{"compound": "tetragonal C24H20BNa", "space_group": "I-42m", "method": "r²SCAN and r²SCAN+rVV10", "remark": "has imaginary modes", "ε_inf": 2.79, "ε_ion": 0.74, "refr. index": 1.67, "birefringence Δn": 0.065, "sub-gap reflectivity R": 0.063, "electronic polarizability α_e [Å³ per formula unit]": 40.9}
{"compound": "Sr3Ga2S6", "space_group": "C2/c", "method": "r2SCAN meta-GGA", "ε_inf": 4.68, "ε_ion": 7.34, "refr. index": 2.16, "birefringence Δn": 0.071, "sub-gap reflectivity R": 0.135, "electronic polarizability α_e [Å³ per formula unit]": 35.8}
{"compound": "α-Rb2C2O4", "method": "HSE06 hybrid DFT", "ε_inf": 2.28, "refr. index": 1.51, "birefringence Δn": 0.030, "sub-gap reflectivity R": 0.041, "electronic polarizability α_e [Å³ per formula unit]": 9.53}
{"compound": "monoclinic CaBeB2O5", "space_group": "P2_1/c", "method": "HSE06 hybrid DFT", "ε_inf": 2.84, "refr. index": 1.69, "birefringence Δn": 0.029, "sub-gap reflectivity R": 0.065, "electronic polarizability α_e [Å³ per formula unit]": 7.44}
{"compound": "Ag3CuF6", "space_group": "P21/c", "method": "r²SCAN and HSE06", "ε_inf": 5.20, "ε_ion": 4.99, "refr. index": 2.28, "birefringence Δn": 0.167, "sub-gap reflectivity R": 0.152, "electronic polarizability α_e [Å³ per formula unit]": 18.7}
{"compound": "cubic NaBaIrH6", "space_group": "F-43m", "method": "r2SCAN meta-GGA", "ε_inf": 3.47, "ε_ion": 5.81, "refr. index": 1.86, "birefringence Δn": 0.000, "sub-gap reflectivity R": 0.091, "electronic polarizability α_e [Å³ per formula unit]": 12.7}
{"compound": "monoclinic BaTi2F10", "space_group": "C2/c", "method": "HSE06 hybrid DFT", "ε_inf": 2.49, "refr. index": 1.58, "birefringence Δn": 0.018, "sub-gap reflectivity R": 0.050, "electronic polarizability α_e [Å³ per formula unit]": 14.1}
{"compound": "tetragonal Ca4GeSe5", "space_group": "I4", "method": "HSE06 hybrid DFT", "ε_inf": 6.25, "refr. index": 2.50, "birefringence Δn": 0.003, "sub-gap reflectivity R": 0.184, "electronic polarizability α_e [Å³ per formula unit]": 38.6}